Simulation summary

TiIrCoCu in Pmmm by GGA-PBEsol => mean density of states in a window of roughly ±0.2 eV centred on EF 0.709 states/eV per atom, ⟨vF⟩ 2.513 10⁵ m/s, spin polarisation near the Fermi level -69.13 %, highest spin magnetic moment among all atomic sites 0.703 μB, magnetocrystalline anisotropy energy (MAE, easy axis positive) 0.017 meV atom⁻¹, Ku 0.217 MJ/m³
AgCu3 in C2/m, ε_biax = +2.4% in the (001) plane by r²SCAN => mean density of states in a window of roughly ±0.2 eV centred on EF 0.294 states/eV per atom, ⟨vF⟩ 10.42 10⁵ m/s, strain energy 4.239 meV atom⁻¹, mean in-plane stress (negative in compression) 2.008 GPa
Hf2ReS3Se3 in Cm by rev-vdW-DF2 => mean density of states in a window of roughly ±0.2 eV centred on EF 0.224 states/eV per atom
AuSn2Bi in P4/mmm by GGA-PBEsol => mean density of states in a window of roughly ±0.2 eV centred on EF 0.472 states/eV per atom, ⟨vF⟩ 10.12 10⁵ m/s, energy relative to the P21/m phase 31.53 meV atom⁻¹
MgZr8 in P6/mmm by r²SCAN => mean density of states in a window of roughly ±0.2 eV centred on EF 0.838 states/eV per atom
TiTaNiCu2 in P4/nmm, -3.6% biaxial strain in the (110) plane by DFT-LDA => mean density of states in a window of roughly ±0.2 eV centred on EF 0.565 states/eV per atom
Ru3PtNiAl5 in P4mm by rev-vdW-DF2 => mean density of states in a window of roughly ±0.2 eV centred on EF 0.419 states/eV per atom
Nb2Mo2CN3 in P3m1, 1.5 GPa by revTPSS => mean density of states in a window of roughly ±0.2 eV centred on EF 0.372 states/eV per atom
Ti2TaSn in P42/mmc, ε_biax = +1% in the (001) plane by r2SCAN+SOC => mean density of states in a window of roughly ±0.2 eV centred on EF 1.533 states/eV per atom, strain energy 3.184 meV atom⁻¹, mean in-plane stress (negative in compression) 2.641 GPa
Ti2Nb3Co5 in P4/mmm by rVV10 => mean density of states in a window of roughly ±0.2 eV centred on EF 0.873 states/eV per atom
Ba2Mo2CO5 in P4/mmm by r²SCAN => mean density of states in a window of roughly ±0.2 eV centred on EF 0.286 states/eV per atom
VSi in P213 by GGA-PBEsol => mean density of states in a window of roughly ±0.2 eV centred on EF 0.502 states/eV per atom
HfTi3WC5 in R3m by MS2 => mean density of states in a window of roughly ±0.2 eV centred on EF 0.219 states/eV per atom
Fe6Co in R-3m, 4.5 GPa by rVV10 => mean density of states in a window of roughly ±0.2 eV centred on EF 0.880 states/eV per atom, spin polarisation near the Fermi level 36.89 %, highest spin magnetic moment among all atomic sites 2.491 μB, magnetocrystalline anisotropy energy (MAE, easy axis positive) 0.003 meV atom⁻¹, Ku 0.045 MJ/m³, orbital contribution to the magnetic moment of the most magnetic element 0.047 μB
beta-NiMn, ε_biax = +0.5% in the (001) plane by PBEsol+SOC => mean density of states in a window of roughly ±0.2 eV centred on EF 0.758 states/eV per atom, highest spin magnetic moment among all atomic sites 3.417 μB, largest absolute orbital contribution to an atom's magnetic moment 0.046 μB
ZnNbF6 in Fm-3m by optB86b-vdW (remark: doubtful: the average over energy may be far from the value at the Fermi level itself, and can even change the other way) => mean density of states in a window of roughly ±0.2 eV centred on EF 1.859 states/eV per atom
Y2Pt4ZnGa3 in P-4m2 by mBEEF => mean density of states in a window of roughly ±0.2 eV centred on EF 0.406 states/eV per atom
Ni2PtAl5 in Imm2 by HSE => mean density of states in a window of roughly ±0.2 eV centred on EF 0.247 states/eV per atom
D0a NbNi3, under uniaxial strain of -1% in the [100] direction by r2SCAN+rVV10 => mean density of states in a window of roughly ±0.2 eV centred on EF 0.614 states/eV per atom, strain energy 1.167 meV atom⁻¹, uniaxial tensile stress (negative in compression) -3.098 GPa
Ti6In2N in P-3m1, 4.5 GPa by vdW-DF-C09 => mean density of states in a window of roughly ±0.2 eV centred on EF 1.175 states/eV per atom
Ta6FeP2 in P-62m by GGA-PBEsol => mean density of states in a window of roughly ±0.2 eV centred on EF 0.702 states/eV per atom
Mn3Co4Sn2 in P-3m1 by r²SCAN => mean density of states in a window of roughly ±0.2 eV centred on EF 0.515 states/eV per atom, spin polarisation near the Fermi level -15.42 %, highest spin magnetic moment among all atomic sites 3.306 μB
Sc2NbMo3 in R-3m by LDA (VWN)+SOC => mean density of states in a window of roughly ±0.2 eV centred on EF 1.303 states/eV per atom
TiV2W in Immm, (100) biaxial strain, ε∥ = -3%, ε⊥ = 0 by HSE => mean density of states in a window of roughly ±0.2 eV centred on EF 0.935 states/eV per atom, ⟨vF⟩ 4.144 10⁵ m/s, strain energy 38.56 meV atom⁻¹, mean in-plane stress (negative in compression) -15.28 GPa